Computed values

Calculations on ScHf2Al3 in Imma with r²SCAN yield a density of states within about 0.4 eV of the Fermi level of 0.695 states/eV per atom.